Calculated properties

missing O atom with S added, near the boundary of amorphous HfO<sub>2</sub> on amorphous In<sub>2</sub>O<sub>3</sub>, 1.0 Å deep in a-HfO<sub>2</sub>, measured from interface 1
functional: hybrid DFT (HSE06)
remark: one site in one model
net spin magnetic moment in charge state 0: 0.00 μ_B
shortest bond length of the S atom, to In, charge state 0: 2.389 angstrom
net atomic charge on the S atom from IAO population analysis, charge state 0: -0.46 e

bare GaAs(110) surface, O atom (in O2; bonded to O, and to As of the surface) of reacted O3 (split into O2 (on As and Ga) and O (on Ga)), adsorption density 0.74 nm⁻²
functional: HSE06 ΔSCF on r2SCAN+rVV10 geometries
remark: not checked against measurements; other products may be lower; less sure, as electrons probably drifted into a level that the hole pulls down
ΔE<sub>B</sub>(O 1s) relative to O-bound O in O<sub>3</sub> gas: -4.94 eV

the Σ3 (22-1)/(001)[1-10] asymmetric tilt grain boundary in fcc Al
functional: RPBE
remark: the same calculation in r2SCAN missed its lab check
γ<sub>GB</sub>: 0.339 J/m²

Nb<sub>5</sub>Sr<sub>2</sub>O<sub>9</sub> in No. 123, crystal structure from r2SCAN
functional: LAK
average Fermi velocity: 5.74 ×10⁵ m/s

interstitial F in loosely packed, low-density amorphous InGaZnO<sub>4</sub> (4.75 g/cm³), fluoride site at q = -1, F–Zn bond lengths 2.00 and 2.07 Å, Fermi level at the CBM, referenced to ½F<sub>2</sub>
functional: HISS
remark: a learned potential made the glass; not checked against measurements; one site in one model
formation energy in charge state -1: -3.85 eV

RuAl in Pm-3m, (111) surface, 15.5 Å slab, relaxed in the 1×1 cell, cut between atomic planes 0.86 Å apart, with Ru outermost on one side and Al on the other, on the side cut with Ru outermost, for the outermost Ru atom
functional: DFT (r2SCAN)
remark: r2SCAN probably overstates the clean faces' magnetism
outward relaxation relative to the bulk-terminated position: -0.18 angstrom
lateral displacement relative to the bulk-terminated position: 0.00 angstrom
Bader charge: -1.13 e
closest Ru-Al contact: 2.486 angstrom
site-resolved magnetic moment: 1.34 μ_B

AlH(N(CH<sub>3</sub>)<sub>3</sub>) adsorbed at the Al/Sc-terminated (111) face of Al<sub>3</sub>Sc
functional: optB88-vdW//rev-vdW-DF2
remark: the same calculation in rev-vdW-DF2 missed its lab check
formation energy taking Al(s), CH<sub>4</sub>(g), NH<sub>3</sub>(g) and H<sub>2</sub>(g) as the reference states: 1.32 eV

cyclo[CH2CH2CH2CH2CH2] adsorbed on Mo/N-terminated β-Mo2N(001)
functional: optB88-vdW//rev-vdW-DF2
remark: the same calculation in rev-vdW-DF2 missed its lab check
E<sub>ad</sub> (negative = bound): -0.73 eV
formation energy w.r.t. CH<sub>4</sub>(g) + H<sub>2</sub>(g): 2.75 eV

gaseous ZrF(NH2), name: amidofluorozirconium
functional: binary-encounter-Bethe (BEB) theory on Hartree-Fock orbitals with an ωB97M-V threshold
remark: not checked against measurements; Hartree-Fock's electronic state may differ from DFT's; a ground state's spin is unsure
maximum total electron ionization cross section σ<sub>max</sub>: 8.42 Å²
electron energy E<sub>max</sub> at peak ionization cross section: 75 eV

In-Ga-Zn oxide (amorphous, 2:3:1 metal atomic ratio), Ga atom (bonded to 5 O; to 4 O without the defect; 3.61 Å from the defect) at interstitial H (charge +1; as a hydroxyl; nearest metals Ga at 2.4 Å, Ga at 2.5 Å, Ga at 2.8 Å, Ga at 2.8 Å and In at 3.2 Å)
functional: HSE06 on r2SCAN geometries
remark: such values missed their lab check; a learned potential made the glass
C_Q (e²qQ/h) of ⁷¹Ga: -24.4 MHz

(101) surface of α-cristobalite SiO<sub>2</sub> with 4.9 Q³ silanols/nm², band of the Hf-N stretch of NH bonded to Hf and N (mixed with the skeletal bend at NH bonded to Hf and N; one mode per cell) at the reacting site after the step O-HfCl3* + N2H4 → O-HfCl2(NHNH2)* + HCl (earlier: HfCl4 binds at O-H and loses Cl as HCl), 1.6 nm² surface cell
functional: rev-vdW-DF2
remark: not checked against measurements; the product may have lower forms
I<sub>IR</sub> per cell (E ⊥ surface): 8.6 km/mol

pair of neutral Pd and Ba atoms in vacuum, lowest-energy electronic solution found, vs. two non-interacting atoms
functional: scalar-relativistic r2SCAN
remark: not checked against measurements
E<sub>int</sub> at R = 0.8 Å: 695.6 eV
E<sub>int</sub> at R = 0.9 Å: 437.4 eV
E<sub>int</sub> at R = 1 Å: 271.1 eV
E<sub>int</sub> at R = 1.1 Å: 167.7 eV
E<sub>int</sub> at R = 1.2 Å: 104.0 eV
E<sub>int</sub> at R = 1.3 Å: 64.61 eV

In-Ga-Zn oxide (amorphous, 2:1:2 metal atomic ratio), Zn atom (bonded to 4 O; 3.87 Å from the defect) at an O vacancy holding one H (charge -1; as H on metal; the missing O was bonded to 2 Ga and 1 Zn; nearest metals Zn at 1.7 Å, Ga at 1.8 Å, Ga at 2.6 Å, Zn at 2.9 Å and In at 3.2 Å)
functional: DFT (r2SCAN)
remark: such values missed their lab check; a learned potential made the glass; it may ionize in a larger cell; metals trap two of the electrons, and in HSE06 such forms are almost never as stable as charge +1; includes a lasting rearrangement of the glass
⁶⁷Zn NQCC (C_Q): 15.1 MHz
EFG asymmetry parameter η: 0.54

hydroxyl-covered monoclinic ZrO<sub>2</sub>(-111) with a bridging OH density of 4.5 × 10¹⁴ cm⁻², O atom (in C2H3O2; bonded to C, and to Zr of the surface) of reacted acetic acid (split into C2H3O2 (on Zr) and H (on O)), adsorption density 0.75 nm⁻²
functional: HSE06 ΔSCF on r2SCAN+rVV10 geometries
remark: not checked against measurements; other products may be lower
E<sub>B</sub>(O 1s) − E<sub>B</sub>(O 1s, O bonded to C in AcOH gas): -1.80 eV

In-Ga-Zn oxide (amorphous, 5:1:6 metal atomic ratio), In atom (bonded to 5 O; 3.27 Å from the defect) at interstitial H (charge -1; as H on metal; nearest metals Zn at 1.6 Å, In at 2.0 Å, Zn at 3.0 Å, Ga at 3.1 Å and Zn at 3.2 Å)
functional: DFT (r2SCAN)
remark: such values missed their lab check, which had only other elements; a learned potential made the glass; usually not the lowest form at this charge
¹¹⁵In quadrupole coupling C_Q (eQV_zz/h): 344 MHz
EFG asymmetry parameter η: 0.72

an O vacancy holding one H in amorphous In-Ga-Zn oxide (In:Ga:Zn = 3:2:1), charge -1, with H bonded to Zn at 1.66 Å, Ga at 1.74 Å, and 2.50 Å from the nearest O
functional: DFT (r2SCAN)
remark: a learned potential made the glass; this method's wavenumbers just missed their lab check
wavenumber of the stiffest harmonic H mode: 1420 cm^-1
net charge on H by Bader partitioning: -0.48 e